DFT results

orthorhombic Sn₂GeRuS₄ in Cmc2₁ by DFT-r2SCAN → magnetic moment 0.0 μ_B/atom
tetragonal CsGaTe₂ (cesium gallium telluride) in P4₁2₁2 by r²SCAN+rVV10 → bulk modulus K 21 GPa
tetragonal YNiZnSi₂ (yttrium nickel zinc silicide) in I4̄m2 by DFT-r2SCAN → average volume per atom 16 A^3/atom
ZnGaGeN3 in P21, temperature: 300, grain: 1000 by Boltzmann equation in r²SCAN → average κL at 300 K (BTE, r2SCAN) 75.34 W/(m K), minimum principal component of κph(300 K) from the BTE at the r²SCAN level 71.85 W/(m K), lattice thermal conductivity anisotropy ratio κ_max/κ_min at 300 K (BTE, r2SCAN) 1.10, r2SCAN Boltzmann-equation mean phonon linewidth relative to frequency at 300 K 0.52 %, proportion of κL due to wave-like phonon tunnelling at 300 K (Boltzmann equation, r2SCAN) 0.46 %, r2SCAN-BTE mean phonon thermal conductivity κph at 300 K with 1000 nm grains 46.15 W/(m K)